NpCs₃Se₄ [Cmmm] was studied in HSE, where its calculated band gap equals 0.9 eV.
Within HSE, ZnBiBa₂O₅ [Cmc2₁] is found to have a calculated band gap of 0.0 eV.
EuZnSi [P63/mmc] was studied in r²SCAN, where its calculated band gap equals 0.0 eV.
CaGa₂Se₄O₁₂ [P1̄] was studied in HSE, where its calculated band gap equals 5.7 eV.
Within r²SCAN, Sr (strontium) [R3̄m] is found to have a calculated band gap of 0.0 eV. Experimentally, Sr (fcc, Fm-3m) has a band gap of 0 eV (a metal, no gap).
Li2RaGeS4 [I-42m] was studied in HSE, where its calculated band gap equals 3.4 eV.
La2YAg3 [P4/mmm] was studied in r²SCAN, where its calculated band gap equals 0.0 eV.
Within HSE, ZrCrInS₃ [Cmcm] is found to have a calculated band gap of 0.0 eV.